formula, case, functional, remark, ground-state partial charge on Si from Bader analysis [e], "Bader charge on Si in the core-hole state, including the charge of the hole [e]"
amorphous SiO2 with 4.1 F per nm², "surface Si atom (bonded to 3 O, and to Cl of the adsorbate; 3.3 Å below the adsorbate-free surface's top heavy atom) beside reacted MoOCl4 (split into Cl3MoO (on O) and Cl (on Si)), coverage 0.69 per nm²", r2SCAN on r2SCAN+rVV10 geometries, "one small patch, and a learned potential made the glass; the surface is metastable, as it has a lower form; other products may be lower", 3.16, 3.22